DFT results

Task: estimate the r2SCAN+rVV10 result for the reaction O(g) → O(surface) on H-terminated Ge(110) (one H per top Ge) with 26.5 O per nm² adsorbed (1.36 nm² cell) (remark: this method missed its lab check on metals; a rebuilt layer, which a real surface needn't reach).
Answer: mean ΔE<sub>rxn</sub> from zero up to this coverage -5.47 eV

Q: What does HSE06//r2SCAN+rVV10 give for the reaction HF(g) → HF(surface, split or whole) on hydroxylated α-Al2O3(1-102), with 4.1 terminal OH and 4.1 bridging OH per nm², after adsorbing 3.3 HF per nm² (1.22 nm² cell) (remark: not checked against measurements; the starting surface has a lower form)?
A: The mean ΔE<sub>rxn</sub> from zero up to this coverage is -2.16 eV and the average reaction energy from 1.6 per nm² to this coverage is -2.03 eV.

Task: estimate the HSE06//r2SCAN+rVV10 result for the reaction HCl(g) → HCl(surface, split or whole) on OH/H<sub>2</sub>O-terminated GaN(0001) (3:1, one ligand on every top Ga) after HCl adsorption at 3.8 nm⁻² (1.05 nm² cell) (remark: not checked against measurements; a rebuilt layer, which a real surface needn't reach; the polar slab has an unscreened field; the starting surface has a lower form).
Answer: mean ΔE<sub>rxn</sub> from zero up to this coverage -1.49 eV and average reaction energy from 1.9 per nm² to this coverage -1.18 eV

Task: estimate the RPBE//r2SCAN+rVV10 result for the reaction 1/2 H2(g) → H(surface) on Ag(111) surface carrying 10.4 adsorbed hydrogen atoms per nm², with no termination before adsorption (0.86 nm² cell) (remark: r2SCAN+rVV10 missed its lab check).
Answer: mean ΔE<sub>rxn</sub> from zero up to this coverage 0.35 eV and average reaction energy from 7.0 per nm² to this coverage 0.40 eV